| Crystal | Symmetry | Case | Theory | Remark | Result |
|---|---|---|---|---|---|
| rhodium silicide (RhSi) | Pnma | Cu-on-Si substitution | PBEsol on r²SCAN geometries | not checked against measurements | heat of solution of copper (references: bulk Cu and bulk Si) 2.56 eV |
| an extra Ti atom in hydrogenated amorphous silicon carbonitride (SiCN:H) with 39% H | - | charge +2, Fermi level at mid-gap, mean over cells' lowest sites | PBEsol on r²SCAN geometries | not checked against measurements; the glass is a bond-switching model; the glass settled further in some cells | dissolution energy relative to bulk Ti 2.14 eV; solution energy with a gas-phase Ti atom as reference -3.68 eV |
| ruthenium aluminide (RuAl) | Pm-3m | Be-on-Ru substitution, Δμi ≤ 0 and vacancy E_f ≥ 0 as the only bounds on the rich limits, no limits from other compounds | DFT (r2SCAN) | not checked against measurements | heat of solution of bulk beryllium at the Ru-rich limit 0.77 eV; heat of solution of bulk beryllium at the Al-rich limit -0.65 eV |
| a-SiO2 (1 OH : 6 Si) with a single Ge interstitial | - | +2 charge state, Fermi level at the middle of the gap, averaged over supercells using the most stable site in each | HSE06 on r²SCAN geometries | not checked against measurements; the glass is a bond-switching model | solution energy with a gas-phase Ge atom as reference -1.20 eV |
| TiTaN2 | I41/amd | Rh-on-Ti substitution, alloy with ordered site occupancies | RPBE on r²SCAN geometries | not checked against measurements | heat of solution of rhodium (references: bulk Rh and bulk Ti) 4.27 eV |
| rhodium aluminide (RhAl) | Pm-3m | Pd-on-Rh substitution, Δμi ≤ 0 and vacancy E_f ≥ 0 as the only bounds on the rich limits, no limits from other compounds | PBEsol on r²SCAN geometries | not checked against measurements | heat of solution of bulk palladium at the Rh-rich limit 0.69 eV; heat of solution of bulk palladium at the Al-rich limit -1.24 eV |
| Nb4N3 | I4/mmm | La-on-Nb substitution, lowest-energy inequivalent site, rich limits bounded by the elemental phases or spontaneous vacancy formation, competing compounds not considered | RPBE on r²SCAN geometries | not checked against measurements | heat of solution of bulk lanthanum at the Nb-rich limit 1.59 eV; heat of solution of bulk lanthanum at the N-rich limit 0.22 eV |
| trimolybdenum silicide (Mo3Si) | Pm-3n | Zn-on-Mo substitution, Δμi ≤ 0 and vacancy E_f ≥ 0 as the only bounds on the rich limits, no limits from other compounds | optB86b-vdW on r²SCAN geometries | not checked against measurements | heat of solution of bulk zinc at the Mo-rich limit 1.89 eV; heat of solution of bulk zinc at the Si-rich limit 1.48 eV |
| Ti2CN | I41/amd | O trapped at a vacancy of C, O next to 6 Ti, one N atom moved from its own site to a site of C, including the vacancy's formation, O taken from O2 gas, removed C referred to the pure element | DFT (r2SCAN) | not checked against measurements | solution energy E_sol excluding zero-point energy -3.67 eV; heat of solution with zero-point correction -3.65 eV |
| ordinary-density a-SiO2 from a bond-switching model, with one extra La atom | - | +1 charge state, Fermi level at the middle of the gap, averaged over supercells using the most stable site in each | DD-PBE0 on r²SCAN geometries | not checked against measurements; the glass is a bond-switching model | solution energy with a gas-phase La atom as reference -5.64 eV |
| an extra Pt atom in fluorosilicate glass (SiOF) with 7% F | - | charge +1, Fermi level at mid-gap, mean over cells' lowest sites | PBEsol on r²SCAN geometries | not checked against measurements; the glass is a bond-switching model | dissolution energy relative to bulk Pt 5.11 eV; solution energy with a gas-phase Pt atom as reference -1.31 eV |
| an extra Sb atom in amorphous SiBCN with 8% H | - | charge +3, Fermi level at mid-gap, mean over cells' lowest sites | DD-PBE0 on r²SCAN geometries | not checked against measurements; the glass is a bond-switching model; the guest binds to a flaw of the glass in some cells; the glass settled further in some cells | solution energy with a gas-phase Sb atom as reference 0.44 eV |
| HfC | Fm-3m | Zr on Hf's site, rich limits set by the pure elements or spontaneous vacancies, ignoring other compounds | optB86b-vdW on r²SCAN geometries | not checked against measurements | heat of solution of bulk zirconium at the Hf-rich limit -0.54 eV; heat of solution of bulk zirconium at the C-rich limit -1.96 eV |
| palladium silicide (Pd2Si) | P-62m | Ge-on-Si substitution, most favorable crystallographically distinct site | PBEsol on r²SCAN geometries | not checked against measurements | heat of solution of germanium (references: bulk Ge and bulk Si) 0.46 eV |
| ditungsten carbide (W2C) | P-31m | Sb-on-W substitution | DFT (r2SCAN) | not checked against measurements | heat of solution of antimony (references: bulk Sb and bulk W) 4.54 eV |
| Si interstitial in a-Ni60Nb40 | - | inserted into the largest voids, then relaxed, average over sites | RPBE on r²SCAN geometries | not checked against measurements; a learned potential made the glass | dissolution energy relative to bulk Si -1.05 eV; solution energy at the transition state of the lowest-barrier hop (bulk Si reference) 0.23 eV |
| an extra Ag atom in organosilicate glass (SiCOH) with two methyl groups to three Si | - | charge +1, Fermi level at mid-gap, mean over cells' lowest sites | PBEsol on r²SCAN geometries | not checked against measurements; the glass is a bond-switching model | dissolution energy relative to bulk Ag 2.28 eV; solution energy with a gas-phase Ag atom as reference -0.81 eV |
| zirconium disilicide (ZrSi2) | Cmcm | Ir-on-Zr substitution, Δμi ≤ 0 and vacancy E_f ≥ 0 as the only bounds on the rich limits, no limits from other compounds | optB86b-vdW on r²SCAN geometries | not checked against measurements | heat of solution of bulk iridium at the Zr-rich limit 2.56 eV; heat of solution of bulk iridium at the Si-rich limit 0.55 eV |
| Ta2AlC | P63/mmc | Sn on Al's site | PBEsol on r²SCAN geometries | not checked against measurements | heat of solution of tin (references: bulk Sn and bulk Al) 0.47 eV |
| vitreous As2Se3 | - | one H2 molecule, most favorable site in one cell, center to nearest glass atom 3.15 Å before insertion, shortest contact after insertion 3.14 Å for H–As | r²SCAN+rVV10 | not checked against measurements; a learned potential made the glass | solution energy E_sol (gas-phase reference, negative = bound) -0.11 eV; ZPE term in the dissolution energy 0.06 eV |
| Ru interstitial in a-As2Se3 | - | +4 charge state, Fermi level at the middle of the gap, averaged over supercells using the most stable site in each | PBEsol on r²SCAN geometries | not checked against measurements; a learned potential made the glass; the guest binds to a flaw of the glass in some cells | dissolution energy relative to bulk Ru 2.17 eV; solution energy with a gas-phase Ru atom as reference -5.60 eV |
| iridium monosilicide (IrSi) | Pnma | Nb-on-Si substitution, Δμi ≤ 0 and vacancy E_f ≥ 0 as the only bounds on the rich limits, no limits from other compounds | PBEsol on r²SCAN geometries | not checked against measurements | heat of solution of bulk niobium at the Ir-rich limit 0.27 eV; heat of solution of bulk niobium at the Si-rich limit 1.73 eV |
| Pt interstitial in a-Ta4N | - | inserted into the largest voids, then relaxed, average over sites | DFT (r2SCAN) | not checked against measurements; a learned potential made the glass | dissolution energy relative to bulk Pt -1.77 eV |
| WSi2 | I4/mmm | F trapped at a vacancy of Si, F next to 1 W and 4 Si, including the vacancy's formation, F taken from HF with release of H2, removed Si referred to the pure element | PBEsol on rescaled r²SCAN geometries | not checked against measurements; vacancy energies converge slowly with the cell's size in this crystal | solution energy E_sol excluding zero-point energy 3.66 eV; ZPE-corrected solution energy (ZPE from r2SCAN) 3.59 eV |
| extra yttrium atom in organosilicate glass (SiCOH) in which every Si bears one methyl group | - | +2 charge state, Fermi level at the middle of the gap, averaged over supercells using the most stable site in each | r²SCAN+rVV10 on r²SCAN geometries | not checked against measurements; the glass is a bond-switching model | dissolution energy relative to bulk Y 0.97 eV; solution energy with a gas-phase Y atom as reference -3.37 eV |
| ScAl | Pm-3m | Ca-on-Sc substitution | DFT (r2SCAN) | not checked against measurements | heat of solution of calcium (references: bulk Ca and bulk Sc) 0.90 eV |
| vitreous GeSe2 | - | one CO molecule, most favorable site in one cell, center to nearest glass atom 1.74 Å before insertion, shortest contact after insertion 3.22 Å for C–Se | r²SCAN on r²SCAN+rVV10 geometries | not checked against measurements; a learned potential made the glass; counted from a lower form of the glass | solution energy E_sol (gas-phase reference, negative = bound) -0.07 eV |
| Co interstitial in a-Zr2Al2O7 | - | +2 charge state, Fermi level at the middle of the gap, averaged over supercells using the most stable site in each | DD-PBE0 on r²SCAN geometries | not checked against measurements; a learned potential made the glass | solution energy with a gas-phase Co atom as reference -3.87 eV |
| extra nickel atom in organosilicate glass (SiCOH) in which every Si bears one methyl group | - | charge state 0, ground-state site in each structural model, averaged over models | HSE06 on r²SCAN geometries | not checked against measurements; the glass is a bond-switching model | solution energy with a gas-phase Ni atom as reference -0.88 eV |
| TiAlN2 | I41/amd | C bound to the Ti vacancy, C next to 1 N, one Al atom moved from its own site to a site of Ti, host N displaced off the lattice sites, including the vacancy's formation, C taken from diamond, removed Ti referred to the pure element | r²SCAN+rVV10 on rescaled r²SCAN geometries | not checked against measurements; a site further from the vacancy may bind it more | solution energy E_sol excluding zero-point energy 7.10 eV |
| scandium trialuminide (Al3Sc) | Pm-3m | Re-on-Al substitution, Δμi ≤ 0 and vacancy E_f ≥ 0 as the only bounds on the rich limits, no limits from other compounds | PBEsol on r²SCAN geometries | not checked against measurements | heat of solution of bulk rhenium at the Al-rich limit 0.64 eV; heat of solution of bulk rhenium at the Sc-rich limit 0.01 eV |
| niobium disilicide (NbSi2) | P6222 | Mg-on-Si substitution | DFT (r2SCAN) | not checked against measurements | heat of solution of magnesium (references: bulk Mg and bulk Si) 1.37 eV |